First-principles data

According to r2SCAN meta-GGA, Zr3ZnC [Cmcm] has an electron phonon coupling lambda of 0.47, a three lowest branches share of lambda of 35 %, a superconducting temperature of 0.87 K, a superconducting temperature anisotropic of 0.99 K, a superconducting temperature by McMillan's formula of 0.99 K and a superconducting temperature by Allen and Dynes formula of 1.0 K.